Computed values

r2SCAN+rVV10 predicts that PtSb2S4 (space group P21/m) has an atomic volume of 22.6 A^3/atom.